quartz (SiO2) [P3221], V_{Si} defect, net spin 0 μB at charge 0 and 1 μB at charge -1, in a metastable form at charge -1 by HSE06 (remark: a lower electronic state was found; one charge is never the lowest (negative U); such values missed their lab check) -> structural relaxation energy of the q = 0 state from the atomic positions of the q = -1 state 3.64 eV
m-HfO2, Ru_{i} defect, net spin 2 μB at charge +2 and 1 μB at charge +1 by r2SCAN (remark: the spin is unsure; such values missed their lab check) -> structural relaxation energy of the q = +2 state from the atomic positions of the q = +1 state 0.82 eV, S (q = +2, from the q = +1 geometry) 17, effective vibrational energy ħΩ of the charge +2 state along the +2/+1 configuration coordinate 39 meV, structural relaxation energy of the q = +1 state from the atomic positions of the q = +2 state 0.81 eV, S (q = +1, from the q = +2 geometry) 17, effective vibrational energy ħΩ of the charge +1 state along the +2/+1 configuration coordinate 38 meV
Si-I, Sc_{Si} defect, net spin 1 μB at charge 0 and 0 μB at charge -1 by HSE06 (remark: from an extrapolated curve; such values missed their lab check) -> structural relaxation energy of the q = 0 state from the atomic positions of the q = -1 state 0.25 eV, S (q = 0, from the q = -1 geometry) 21
wurtzite GaN [P63mc], Au_{Ga} defect, net spin 3 μB at charge +1 and 2 μB at charge 0 by r2SCAN (remark: such values missed their lab check) -> structural relaxation energy of the q = +1 state from the atomic positions of the q = 0 state 0.40 eV, S (q = +1, from the q = 0 geometry) 16, effective vibrational energy ħΩ of the charge +1 state along the +1/0 configuration coordinate 17 meV, structural relaxation energy of the q = 0 state from the atomic positions of the q = +1 state 0.39 eV, S (q = 0, from the q = +1 geometry) 16, effective vibrational energy ħΩ of the charge 0 state along the +1/0 configuration coordinate 18 meV